Simulation summary

With r2SCAN+rVV10, we obtain for a Cl atom (bonded to Ge; one of 4 alike) of gaseous germanium tetrachloride (GeCl4) (isolated molecule) a Cl–Ge bond length of 2.11 Å.